{"compound": "gaseous W(CO)5(NMe3)⁺", "system": "doublet, cation of: pentacarbonyl(trimethylamine)tungsten", "method": "ωB97X-D3(BJ)", "largest ∠C–W–N [deg]": 177}